Computed values

Crystal, Space group, Case, Functional, Remark, Result
Sm₂MgPdO₆ (samarium magnesium palladium oxide), "P2₁/c, No. 14", Tm replacing Pd, "r2SCAN, against HSE06's band edges", 4f levels left out, "defect's acceptor level, above the valence-band top 0.44 eV; defect's deepest level, from the nearer band edge 0.44 eV"
Rb2Mn3S4, "Ibam, #72", -, hybrid DFT (HSE06), -, computed least direct gap 3.56 eV
ordered PbIn1.875Al0.125O5, "Cm, #8", -, DFT (r2SCAN), -, magnetic moment 0.00 μB per atom
LiAlO2, P41212, -, r2SCAN+rVV10, -, shear modulus 54 GPa; Young's modulus 137 GPa
Ca3Fe2Si4O14, P21/c, -, r2SCAN+U, -, computed least direct gap 2.77 eV
Cs3GeSe3, C2/c, -, r2SCAN+rVV10, -, bulk modulus 15 GPa
ordered CuGaTe1.5S0.5, "C2, #5", -, r2SCAN+rVV10, -, magnetic moment 0.00 μB per atom
Zr2Zn3Al(01-12) surface, "R-3m, #166", -, DFT (r2SCAN), -, work function 3.75 eV
Ba4LaO4N, "I4, #79", -, DFT (r2SCAN), -, formation energy -2.48 eV per atom
tricalcium uranate(11-20) surface, "R-3, #148", alternative termination, DFT (r2SCAN), -, surface energy 1.10 J/m²
AlZr6N3, P21/m, (30-1) surface, DFT (r2SCAN), -, surface energy 1.66 J/m²
PrPdIn5(1 1 2) surface, "P4/mmm, #123", -, DFT (r2SCAN), "on (112), S next to Pr, H to In and Pr", barrier to splitting adsorbed H2S in r2SCAN 0.43 eV; transition-state energy for splitting H2S in r2SCAN -0.163 eV